Calculated properties

Crystal	Case	Method	Remark	Result
S substituting for one Si atom at a depth of 4.6 Å in Si/Ti-terminated C54-TiSi2(131)	a < b < c setting	r2SCAN+rVV10 on rescaled rev-vdW-DF2 geometries	the same calculation in rev-vdW-DF2 missed its lab check on pure metals	substitution energy (S taken from gaseous H2S minus H2, Si returned to solid Si) -0.25 eV
substitutional Mo on one Al site 5.7 Å below the Al-terminated NiAl(100) surface	-	r2SCAN+rVV10 on rescaled rev-vdW-DF2 geometries	the same calculation in rev-vdW-DF2 missed its lab check on pure metals; the clean slab may be magnetic	substitution energy (Mo taken from solid Mo, Al returned to solid Al) 2.59 eV
Ru in place of one Si atom in the top plane of the Ni/Si-terminated NiSi(010) surface	axes b < a < c, Ru relaxes off the site	BEEF-vdW on rescaled rev-vdW-DF2 geometries	the same calculation in rev-vdW-DF2 missed its lab check on pure metals; a host atom moved far off its site	substitution energy (Ru taken from solid Ru, Si returned to solid Si) 1.45 eV; segregation energy (from the like site 5.0 Å deep, negative if this site is favored) -1.06 eV
As in place of one Si atom 1.9 Å below the Co/Si-terminated CoSi2(110) surface	-	RPBE on rescaled rev-vdW-DF2 geometries	the same calculation in rev-vdW-DF2 missed its lab check on pure metals	substitution energy (As taken from gaseous AsH3 minus 3/2 H2, Si returned to solid Si) 0.48 eV; segregation energy (from the like site 3.8 Å deep, negative if this site is favored) 0.01 eV
Rh in place of one Si atom 2.6 Å below the Si/Ti-terminated Ti5Si3(0001) surface	-	r2SCAN+rVV10 on rescaled rev-vdW-DF2 geometries	the same calculation in rev-vdW-DF2 missed its lab check on pure metals; the slab may have a lower magnetic state	substitution energy (Rh taken from solid Rh, Si returned to solid Si) 0.82 eV; segregation energy (from the like site 5.1 Å deep, negative if this site is favored) -0.38 eV